| compound | space group | functional | lattice thermal conductivity along a at 300 K by the Boltzmann equation in r2SCAN [W/(m K)] | lattice thermal conductivity along b at 300 K by the Boltzmann equation in r2SCAN [W/(m K)] | lattice thermal conductivity along c at 300 K by the Boltzmann equation in r2SCAN [W/(m K)] | free path beyond which half of the heat is carried at 300 K by the Boltzmann equation in r2SCAN [nm] | mean lattice thermal conductivity with one isotope of each element at 300 K by the Boltzmann equation in r2SCAN [W/(m K)] | share of the heat-carrying phonons' scattering that is by four-phonon collisions at 300 K by the Boltzmann equation in r2SCAN [%] |
|---|---|---|---|---|---|---|---|---|
| strontium magnesium arsenide SrMg2As2 | #164 | DFT (r2SCAN) | 8.30 | 8.30 | 7.64 | 37.4 | 8.18 | 8.1 |
| NdCdAsO | #129 | r2SCAN+rVV10 | 4.80 | 4.80 | 2.38 | 15.7 | 4.03 | 7.5 |
| Ca2Al2O5 | Ima2 | DFT (r2SCAN) | 4.67 | 5.49 | 6.22 | 30.6 | 5.47 | 11.0 |
| Lu3BO6 | #36 | DFT (r2SCAN) | 4.84 | 3.27 | 7.85 | 57.1 | 5.34 | 7.4 |
| SnGe4Te4Se | #160 | r2SCAN+rVV10 | 2.94 | 2.94 | 1.51 | 10.2 | 2.51 | 14.2 |
| silver palladium oxide Ag2PdO2 | #71 | DFT (r2SCAN) | 9.39 | 3.95 | 0.75 | 6.6 | 4.76 | 24.8 |
| Rb2B2Se7 | #15 | DFT (r2SCAN) | 0.61 | 0.38 | 0.51 | 15.5 | 0.62 | 13.0 |
| Ge4Te3Se | #160 | r2SCAN+rVV10 | 2.52 | 2.52 | 1.97 | 8.8 | 2.38 | 11.1 |
| lutetium copper oxide LuCuO2 | #194 | DFT (r2SCAN) | 19.88 | 19.88 | 21.40 | 175.7 | 20.61 | 12.6 |
| BeSiSbP | #9 | DFT (r2SCAN) | 48.20 | 45.62 | 50.42 | 543.6 | 49.27 | 5.0 |
| Mg2TeSe | #160 | DFT (r2SCAN) | 14.11 | 14.11 | 11.33 | 99.8 | 14.00 | 14.7 |
| Lu3CuGeSe7 | #173 | r2SCAN+rVV10 | 0.86 | 0.86 | 1.01 | 19.9 | 0.92 | 12.4 |